Simulation summary

Compound	Symmetry	Functional	Result
C7H12O10PbS	P-1	r²SCAN+rVV10	electric field gradient (EFG) V_zz at lead nuclei -16.5 ×10²¹ V/m²; η_Q(Pb) 0.14; electric field gradient (EFG) V_zz at sulfur nuclei -1.64 ×10²¹ V/m²; η_Q(S) 0.30; magnitude of the S quadrupole coupling constant 2.75 MHz; highest S NQR frequency 1.39 MHz
La3InAl8	R3m	DFT-r2SCAN	nearest-neighbour Al–Al distance 2.81 Å; closest La–Al contact distance 3.27 Å; closest In–Al contact distance 3.31 Å